When the reaction [C4H9S]* + MoO2Cl2 → Cl* + [C4H9S]MoO2Cl at a full inhibitor layer of butanethiol (bound by BuSH + OH* → C4H9S* + H2O; 5.8 per nm²), less one molecule per cell, on hydroxylated hexagonal La2O3(0001), with 10.0 OH per nm² (1.20 nm² cell, gas at 10 Pa) is calculated with transition-state theory on rev-vdW-DF2//r2SCAN+rVV10 (remark: not checked against measurements; from a constrained structure, not a true saddle; other bonds change too; the products lie above the transition state; the slab has a lower form; the surface has many forms, and lower ones may exist; with estimated vibrations), the log₁₀ of the net reaction rate per surface site (s⁻¹) at 250 °C, side reactions ignored is 0.3, the log₁₀ of the net reaction rate per surface site (s⁻¹) at 400 °C, side reactions ignored is -0.1 and the log₁₀ of the net reaction rate per surface site (s⁻¹) at 550 °C, side reactions ignored is -0.3. We ran rev-vdW-DF2//r2SCAN+rVV10 on NH3 adsorbed on a full inhibitor layer of aniline (bound by aniline → C6H6N* + ½ H2; 2.7 per nm²) on bare W(110) (1.48 nm² cell) (remark: r2SCAN+rVV10 missed its lab check on layers' densities and losses; includes a rearrangement of the surface) and found that its molecular adsorption energy, E(surface + molecule) − E(surface) − E(molecule) is -0.30 eV. We ran r2SCAN+rVV10 on tetrakis(dimethylamido)hafnium adsorbed on a full inhibitor layer of 1-octanethiol (bound by OctSH + OH* → C8H17S* + H2O; 4.2 per nm²) on amorphous HfO2 surface bearing 6.7 OH groups per nm² (lateral cell area: 1.19 nm²) (remark: one patch of a glass that a learned potential made) and found that its shortest Hf–H distance between the molecule and an inhibitor (Hf in the molecule, H in the inhibitor) is 3.16 Å, its z-position of the precursor Hf relative to the top heavy atom of the undisturbed layer is 2.3 Å and its net molecular charge in the adsorbed state (Bader partitioning) is 0.01 e. When the reaction O-[C10H23Si]* + Hf(NMe2)4 → O-Hf(NMe2)3* + [C10H23Si]NMe2 (Hf(NMe2)4 = tetrakis(dimethylamido)hafnium) at a full inhibitor layer of (dimethylamino)dimethyl(octyl)silane (bound by SiMe2(nOct)(NMe2) + H* → SiC10H23* + C2H7N; 2.8 per nm²) on amorphous SiO2 surface bearing 4.1 OH groups per nm² (at a gas pressure of 10 Pa, in a 1.45 nm² simulation cell) is calculated with transition-state theory on ωB97M-V//r2SCAN+rVV10 (remark: not checked against measurements; one patch of a glass that a learned potential made; the slab has a lower form; with estimated vibrations), the log₁₀ of the net reaction rate per surface site (s⁻¹) at 150 °C, side reactions ignored is -23.5, the log₁₀ of the net reaction rate per surface site (s⁻¹) at 250 °C, side reactions ignored is -20.1 and the log₁₀ of the net reaction rate per surface site (s⁻¹) at 350 °C, side reactions ignored is -17.7. When dicarbonyl(cyclopentadienyl)cobalt adsorbed on a full inhibitor layer of aniline (bound by aniline → C6H6N* + ½ H2; 2.0 per nm²) on Co (0001), bare (lateral cell area: 1.47 nm²) is calculated with r2SCAN+rVV10 (remark: the inhibitors move aside, over an unknown barrier), the shortest Co–H distance between the molecule and an inhibitor (Co in the molecule, H in the inhibitor) is 2.75 Å, the z-position of the precursor Co relative to the top heavy atom of the undisturbed layer is 2.8 Å and the net molecular charge in the adsorbed state (Bader partitioning) is 0.00 e. We ran transition-state theory on HSE06-D3(BJ)//r2SCAN+rVV10 on the reaction [C6H5N]H* + MoO2Cl2 → [C6H5N]MoOCl2(OH)* at a full inhibitor layer of aniline (bound by aniline + OH* → C6H6N* + H2O; 3.6 per nm²) on wurtzite-type CoO(0001) surface with a bridging OH coverage of 5.7 nm⁻² (model of the native oxide of Co) (at a gas pressure of 10 Pa, in a 1.40 nm² simulation cell) (remark: not checked against measurements; an unconfirmed saddle; its electronic state is in doubt; with estimated vibrations) and found that its log10 of the rate constant from the adsorbed state in s⁻¹ at 400 °C is -4.8. We ran rev-vdW-DF2//r2SCAN+rVV10 on Mo(CO)6 adsorbed on a full inhibitor layer of iodoethane (bound by EtI → C2H5* + I*; 1.7 per nm²), less one molecule per cell, on clean TiN (100) facet (lateral cell area: 1.78 nm²) (remark: not checked against measurements; its electronic state is in doubt) and found that its molecular adsorption energy, E(surface + molecule) − E(surface) − E(molecule) is -0.97 eV. When the reaction O-H* + Ru(cymene)(chd) → O-Ru(chd)(cymene·H)* (Ru(cymene)(chd) = (1,3-cyclohexadiene)(p-cymene)ruthenium) on native oxide of molybdenum, modeled as amorphous MoO3 with 4.1 OH per nm² (lateral cell area: 1.46 nm²) is calculated with HSE06-D3(BJ)//r2SCAN+rVV10 (remark: not checked against measurements; a structure isn't fully relaxed; its electronic state is in doubt; one patch of a glass that a learned potential made), the reaction energy to the adsorbed products relative to the separated reactants (annealed surface) is -0.71 eV.